Computed values

Calculations on BAlN2 (#156) with r²SCAN yield an atomic volume of 8.2 Å3/atom. With GW (G0W0 from LDA), we obtain for ordered AlP0.5As0.5 (#156) a calculated band-gap energy of 2.20 eV. Calculations on NiGeAs (#216) with SevenNet-0 (machine-learned potential) yield an atomic volume of 16.4 Å3/atom. With PBE, we obtain for ordered In0.5Ga0.25Al0.25P (#156) a bulk modulus B0 of 68 GPa.